DFT results

crystal & space group & case & theory & remark & result \\
\hline
c-elemental silicon & - & chlorine–carbon defect pair (Cl$_{\mathrm{i}}$–C$_{\mathrm{Si}}$), charge -1, Cs but nearly C3v symmetry, local vibrational mode: the 2nd highest of 3 & r²SCAN & - & share of the mode's kinetic energy (on the defect's C) 0.80; share of the mode's kinetic energy (on a Si 1.90 Å from the defect's C, the highest in share of 3 such) 0.13; share of the mode's kinetic energy (on a Si 1.90 Å from the defect's C, the 2nd highest in share of 3 such) 0.04; share of the mode's kinetic energy (on a Si 1.90 Å from the defect's C, the 3rd highest in share of 3 such) 0.03; angle of the motion from a ⟨111⟩ direction (for the defect's C) 20 degrees \\
hexagonal La2O3 & P-3m1 & interstitial H next to interstitial H, charge +2, at a 4-fold site of O, C1 but nearly Cs symmetry, local vibrational mode: the 2nd highest of 6, shared by the defect's H and H & r²SCAN & - & share of the mode's kinetic energy (on one of the defect's two H) 0.68; share of the mode's kinetic energy (on the other of the defect's two H) 0.25; share of the mode's kinetic energy (on an O 0.99 Å from the defect's H) 0.05; angle of the motion from the c axis (for one of the defect's two H) 63 degrees \\
diamond-cubic Ge & Fd-3m & interstitial H next to interstitial O, at the measured lattice, charge +1, C2 symmetry, local vibrational mode: the 5th highest of 5 & r²SCAN & - & share of the mode's kinetic energy (on a Ge 1.90 Å from the defect's O, the lower in share of 2 such) 0.03; angle of the motion from a ⟨111⟩ direction (for the defect's H) 16 degrees \\
4H-carborundum & - & fluorine–boron defect pair (F$_{\mathrm{i}}$–B$_{\mathrm{C}}$), 4H polytype, charge 0, Cs symmetry, local vibrational mode: the 2nd highest of 2, in a phonon gap & r²SCAN & - & share of the mode's kinetic energy (on the defect's B) 0.30; share of the mode's kinetic energy (on a nearby C) 0.20; share of the mode's kinetic energy (on a Si 1.63 Å from the defect's F) 0.10; share of the mode's kinetic energy (on the defect's F) 0.09; share of the mode's kinetic energy (on a Si 1.92 Å from the defect's B) 0.04; angle of the motion from the c axis (for the defect's B) 5 degrees \\
beta-Si3N4 & P63/m & interstitial H next to interstitial O, charge +1, C1 symmetry, local vibrational mode: the highest of 2, mainly a stretch of O-H & r²SCAN & - & share of the mode's kinetic energy (on the defect's H) 0.94; share of the mode's kinetic energy (on the defect's O) 0.06; angle of the motion from the c axis (for the defect's H) 33 degrees \\
alpha-quartz SiO2 & P3221 & B on Si's site next to Mg on Si's site, charge 0, C1 symmetry, local vibrational mode: the 3rd highest of 4, in a phonon gap & r²SCAN & may lie within the host's longitudinal optical band & share of the mode's kinetic energy (on an O 1.38 Å from the defect's B) 0.26; share of the mode's kinetic energy (on a nearby Si, the higher in share of 2 such) 0.22; share of the mode's kinetic energy (on the defect's B) 0.16; share of the mode's kinetic energy (on an O 1.36 Å from the defect's B, the higher in share of 2 such) 0.13; share of the mode's kinetic energy (on a nearby Si, the lower in share of 2 such) 0.13; share of the mode's kinetic energy (on an O 1.36 Å from the defect's B, the lower in share of 2 such) 0.03 \\
monoclinic hafnium(IV) oxide & P2$_1$/c, no. 14 & zirconium–carbon defect pair (Zr$_{\mathrm{Hf}}$–C$_{\mathrm{O}}$), charge +4, at a 3-fold site of O, C1 symmetry, local vibrational mode: the 2nd highest of 3, mainly a stretch of O-C & r²SCAN & - & share of the mode's kinetic energy (on the defect's C) 0.67; share of the mode's kinetic energy (on an O 1.32 Å from the defect's C) 0.26; share of the mode's kinetic energy (on an O 1.30 Å from the defect's C) 0.05 \\
wurtzite GaN & P63mc & B on Ga's site next to F on N's site, charge 0, C3v symmetry, local vibrational mode: the 3rd highest of 5 & r²SCAN & may lie within the host's longitudinal optical band & share of the mode's kinetic energy (on an N 1.61 Å from the defect's B, the higher in share of 2 such) 0.26; share of the mode's kinetic energy (on an N 1.61 Å from the defect's B, the lower in share of 2 such) 0.24; share of the mode's kinetic energy (on the defect's F) 0.15; share of the mode's kinetic energy (on the defect's B) 0.13; share of the mode's kinetic energy (on an N 1.62 Å from the defect's B) 0.10 \\